First-principles data

- rearranged NH$_{2}$/NH-terminated amorphous Si$_{3}$N$_{4}$ after adsorption of 6.9 HF/nm², reaction HF(g) → HF(surface, split or whole), 1.16 nm² supercell: HSE06//r2SCAN+rVV10 (remark: not checked against measurements; a rebuilt layer, which a real surface needn't reach; its edge-sharing tetrahedra may be unusually reactive; one patch of a glass that a learned potential made) coverage-averaged reaction energy, 0 → this coverage -1.61 eV, average ΔE of reaction over the coverage range from 5.2 per nm² to the present coverage -1.12 eV
- amorphous In-Ga-Zn oxide (In:Ga:Zn = 1:2:1), O atom (bonded to 3 In; 2.90 Å from the defect) at an O vacancy holding two H (charge +2; as one H on metal and a hydroxyl; the missing O was bonded to 1 In, 2 Ga and 1 Zn; nearest metals Ga at 1.7 Å, Ga at 2.2 Å, In at 2.4 Å, Zn at 2.5 Å and Zn at 3.6 Å): r2SCAN (remark: not checked against measurements; a learned potential made the glass; without the cell's charged background, about 0.2 eV higher per unit of positive charge; with the core hole its sign may differ) O 1s XPS binding energy shift (initial-state approximation) referenced to the mean of all O sites in the defect-free film -0.38 eV, initial-state ΔBE(O 1s) vs. the same atom without the defect -0.25 eV
- (MeCp)Ir(CHD)/H$_{2}$O$_{2}$ thermal ALD process for Ir on Ir(111), doses: 10 Pa for 2 s then 100 Pa for 10 s, with 5 s purges, chd: 1,3-cyclohexadiene: a mean-field microkinetic model on optB88-vdW//rev-vdW-DF2 (worse than guessing on published processes) (remark: this model missed its lab check; the model has no sink for the precursor's carbon, so any that stays limits growth; self-limited growth; the outcome rests on a by-product's vapour pressure, which is very unsure) net growth per cycle of iridium at a deposition temperature of 400 °C 0.62 atoms/nm²
- Ni(111) with adsorbed CH$_{3}$CH$_{2}$CH$_{2}$CH$_{3}$: r2SCAN+rVV10//rev-vdW-DF2 (remark: the same calculation in rev-vdW-DF2 missed its lab check) energy of adsorption (negative = exothermic) -0.58 eV, energy of formation from CH$_{4}$(g) and H$_{2}$(g) 1.63 eV
- Al$_{2}$Sc (Fd$\bar{3}$m), migration of a lattice Al atom into a neighboring V_Al site, jump vector (0, 0.25, 0.25) in fractional coordinates, jump length 2.67 Å: PBEsol + a wind-force scattering model (remark: the same calculation in r2SCAN missed its lab check; its sign is often wrong in transition metals) wind effective valence times resistivity, K, with the current parallel to the atomic jump (negative sign for a wind force along the electron flow) -177 μΩ·cm
- α-alumina (R$\bar{3}$c), ($\mathrm{C_{Al}}$–$\mathrm{O_{i}}$) defect complex, charge 0, spin 1/2, about C1 symmetry, nucleus: Al with 6 O at 1.80 to 2.02 Å, 1.86 Å from the atom with the most spin: PBEsol on HSE06 geometries (remark: this charge is never the stable one; the isotropic part lacks core polarization) isotropic ²⁷Al HFCC -8.64 MHz, ²⁷Al anisotropic hyperfine constant b (A∥ = a + 2b) 0.68 MHz
- adsorbate-free Ge(100)-p(2×2) with tilted Ge–Ge dimers, etch step F2(g) → 2 F (each on 1 Ge) (F2 breaking its F-F bond), cell area 1.28 nm²: RPBE//r2SCAN+rVV10 (remark: not checked against measurements) E(product) − E(separated reactants) -6.69 eV
- amorphous indium-zinc oxide (1:3 In:Zn), O atom (bonded to 2 In and 2 Zn; 2.99 Å from the defect) at an O vacancy holding two H (charge +2; as one H on metal and a hydroxyl; the missing O was bonded to 2 In and 2 Zn; nearest metals Zn at 1.8 Å, Zn at 2.3 Å, In at 2.5 Å, In at 2.6 Å and Zn at 2.8 Å): r2SCAN (remark: not checked against measurements; a learned potential made the glass; without the cell's charged background, about 0.2 eV higher per unit of positive charge; with the core hole its sign may differ) O 1s XPS binding energy shift (initial-state approximation) referenced to the mean of all O sites in the defect-free film 0.18 eV, initial-state ΔBE(O 1s) vs. the same atom without the defect 0.00 eV